Simulation summary

O6 V2 Zr1 in Cm by r²SCAN+U => mean atomic volume 11.3 Å^3/atom